First-principles data

Crystal; Space group; System; Functional; Result
K2PbP4O12; I-4, tetragonal; -; DFT (r2SCAN); cell volume per atom 14.9 Å3/atom
NaGeNSe; Pca21, orthorhombic; -; r2SCAN+rVV10 with independent particles and HSE06's gap; "independent-particle electronic dielectric constant 4.75; spread in the absorption edge across light polarizations 0.52 eV; photovoltaic efficiency limit for an absorber thickness of 500 nm 8.6 %; linear absorption coefficient at a wavelength of 589 nm 0.00 per μm"
HgIn2Se2; P-3m1, trigonal; -; r2SCAN+rVV10; heat of formation -0.48 eV per atom
AlSeBr; Pmn21; -; r2SCAN+D4; heat of formation -1.14 eV per atom
Sc3AsO6; I213, cubic; -; DFT (r2SCAN); optical permittivity ε_opt 4.66
rock-salt calcium telluride; -; -; r2SCAN+rVV10; "dn_avg/dP 15.32 10⁻³ per GPa; maximum stress-optic coefficient 9.59 per TPa; maximum acousto-optical figure of merit n⁶p²/(ρv³) for longitudinal sound waves 10.46 10⁻¹⁵ s³/kg; largest Brillouin scattering figure of merit n⁷p²/ρv 446 10⁻⁹ m² s/kg"
Hg6(PF6)Te4F3; I4/m; -; hybrid DFT (HSE06); computed minimum direct energy gap 3.11 eV
CsAuS; Cmcm, orthorhombic; -; r2SCAN+rVV10 with independent particles and HSE06's gap, at long wavelengths; "long-wavelength birefringence in the independent-particle approximation 0.343; n(0) (IPA) 2.14"
PdVS2; P63/mmc, hexagonal; -; r2SCAN, for the best-conducting or the mean polarisation; energy of the lowest-lying plasmon mode for the most conducting or the mean polarization 7.57 eV
MoMnGe; F-43m; double counting: fixed, kelvin: 600; PBEsol+DMFT at 600 K with a fixed double counting; minimum of the magnetic-ion character at the VBM and at the CBM (DMFT, 0 if gapless or if the gap is set by a wide band) 0.0 %
Mg2Al2Se4S; P-3m1, trigonal; -; rev-vdW-DF2; "mass density 3.66 g/cm^3; signed distance to the hull of all other phases (positive above) 32 meV/atom"
NaPtB; P-6m2, hexagonal; -; DFT (r2SCAN); "mass density 7.54 g/cm^3; signed distance to the hull of all other phases (positive above) 98 meV/atom; cohesive energy 4.58 eV per atom; DOS(EF) 0.28 per eV per atom"